First-principles data

[ωB97X-D3(BJ)] gas-phase oxidative addition Cu(hfac) + N2H4 → Cu(hfac)(NH2)2, hfac: hexafluoroacetylacetonate: Hirshfeld charge on the Cu in the product = 0.64 e